Compound & System & Method & Remark & 0/-1 CTL relative to the Si0.5Ge0.5 VBM [eV] \\
\hline
Ge vacancy with added 3 H near the interface of pseudomorphic Si0.5Ge0.5 on Si(001) & 3.5 Å into the Si0.5Ge0.5 from interface 1 & HISS & one site in one model; the same calculation in HSE06 missed its lab check & 0.55 \\